Computed values

Task: estimate the PBEsol result for a neutral Sr vacancy in SrScSb (P4/nmm) (24-atom cell).
Answer: average DOS within approximately ±0.4 eV of the Fermi level 1.162 states/eV per atom